DFT results

Zr5CuSn3 (P63/mcm) by r2SCAN meta-GGA -> magnetic moment 0.00 μB per atom
MgPd14Sn (P4/mmm) by r2SCAN meta-GGA -> magnetic moment 0.00 μB per atom
NaAlTe2 (I4/mcm) by r2SCANh -> magnetic moment 0.00 μB per atom
Na2Au5Sn3 (P-4m2) by r2SCAN meta-GGA -> magnetic moment 0.00 μB per atom
Na2GeSe3 (P21/c) by r2SCAN meta-GGA -> magnetic moment 0.00 μB per atom
Ca48Ge7SiO64 (Fm-3m) by r2SCAN meta-GGA -> magnetic moment 0.00 μB per atom
SrMg9Ag3 (C2/m) by r2SCAN meta-GGA -> magnetic moment 0.00 μB per atom
Ti8ON (P4/mmm) by r2SCAN meta-GGA (remark: the magnetic order is undecided) -> magnetic moment 0.00 μB per atom
Sc4C2S (Cmcm) by r2SCAN+rVV10 -> magnetic moment 0.00 μB per atom
Er4Sb3Se (R-3m) by r2SCAN+rVV10 (remark: 4f moments left out) -> magnetic moment 0.00 μB per atom
AgAuAl2O4 (P-6m2) by r2SCAN meta-GGA -> magnetic moment 0.00 μB per atom
AgSbSe3 (Pnma) by r2SCAN+rVV10 -> magnetic moment 0.00 μB per atom